Computed values

clean Si(001)-(2×1) surface, band of the antisymmetric P-H stretch of PH2 bonded to Ge (one mode per cell) at the reacting site after the step PH3(g) → PH2* + H* (at the two atoms of one dimer (bare Ge and bare Ge)), computational cell 2.4 nm² in area
functional: rev-vdW-DF2
remark: the product may have lower forms
harmonic wavenumber: 2271 cm-1

α-quartz silica, magnesium at the silicon position complexed with nitrogen at the oxygen position, charge +2, C1 symmetry, local vibrational mode: the only one, mainly a stretch of O-N
functional: HSE06 at r2SCAN's lattice
remark: its lab check passed, but had no case like this; may lie within the host's longitudinal optical band
harmonic wavenumber: 1263 cm-1